First-principles data

[r²SCAN] Zr2Rh4Pd2B (I4/mmm): mean Bader basin volume (Zr) = 12.6 Å³, mean Bader basin volume (Rh) = 16.9 Å³, mean Bader basin volume (Pd) = 16.4 Å³, mean Bader basin volume (B) = 5.7 Å³
[r²SCAN] Ge1 K1 (I4_1/acd): mean Bader basin volume (K) = 24.3 Å³, mean Bader basin volume (Ge) = 38.3 Å³
[HSE] C10H6N4O5Zn (P-1): calculated least direct gap = 2.63 eV, calculated band gap with spin-orbit coupling = 2.63 eV
[r2SCAN+rVV10 shifted to the HSE06 gap] Bi1 Cl6 K2 Tl1 (R3): refractive index at long wavelengths = 1.84, electronic permittivity = 3.40, refractive index at 589 nm = 1.91, birefringence at long wavelengths = 0.014, birefringence at 589 nm = 0.014, Abbe number = 17